First-principles data

We ran r2SCAN meta-GGA on Y4Ga3Sn [Imm2, #44] and found that its DOS at EF with SOC is 0.52 per eV per atom. When Na2PaIrO6 [C2/m] is calculated with r2SCAN meta-GGA, the DOS at EF with SOC is 0.18 per eV per atom. We ran r2SCAN meta-GGA on Bi2CuIrO6 [P21/c, #14] and found that its DOS at EF with SOC is 0.24 per eV per atom. When Ca2HgPb [Fm-3m, #225] is calculated with r2SCAN meta-GGA, the DOS at EF with SOC is 0.04 per eV per atom. We ran r2SCAN meta-GGA on Ti6ZnSb [Pm-3] and found that its DOS at EF with SOC is 0.94 per eV per atom. We ran r2SCAN+rVV10 on EuPb2P2 [R-3m, #166] and found that its DOS at EF with SOC is 0.11 per eV per atom. When Na3Li2IrO6 [C2/m, #12] is calculated with r2SCAN meta-GGA, the DOS at EF with SOC is 0.29 per eV per atom. We ran r2SCAN meta-GGA on TaNi14Si [P4/mmm, #123] and found that its DOS at EF with SOC is 0.82 per eV per atom. When K3MgIr2O9 [P63/mmc, #194] is calculated with r2SCAN meta-GGA, the DOS at EF with SOC is 0.18 per eV per atom. When Ba2Zn2I [R-3m, #166] is calculated with r2SCAN+rVV10, the DOS at EF with SOC is 0.63 per eV per atom. We ran r2SCAN+rVV10 on ikunolite (Bi4S3) and found that its DOS at EF with SOC is 0.07 per eV per atom. We ran r2SCAN+rVV10 on Ba5AuAs [P21/m, #11] and found that its DOS at EF with SOC is 0.57 per eV per atom. When Rb2GdIrO6 [Fm-3m, #225] is calculated with r2SCAN meta-GGA, the DOS at EF with SOC is 0.34 per eV per atom. We ran r2SCAN+U on MnRhSbO6 [C2/c, #15] and found that its DOS at EF with SOC is 0.33 per eV per atom. When NiPd3Au2 [Cmmm, #65] is calculated with r2SCAN meta-GGA, the DOS at EF with SOC is 0.57 per eV per atom. When BaAuBi [P-6m2] is calculated with r2SCAN+rVV10, the DOS at EF with SOC is 0.04 per eV per atom. We ran r2SCAN meta-GGA on KAg2IrF8 [P2/m, #10] and found that its DOS at EF with SOC is 0.16 per eV per atom. We ran r2SCAN+rVV10 on YbPb2P2 [R-3m, #166] and found that its DOS at EF with SOC is 0.32 per eV per atom. We ran r2SCAN meta-GGA on HfZnAl [Imma, #74] and found that its DOS at EF with SOC is 0.52 per eV per atom. When La4Bi3N2 [C2/m, #12] is calculated with r2SCAN+rVV10, the DOS at EF with SOC is 0.42 per eV per atom. When Ti5AuZn4 [Pmmm, #47] is calculated with r2SCAN meta-GGA, the DOS at EF with SOC is 0.51 per eV per atom.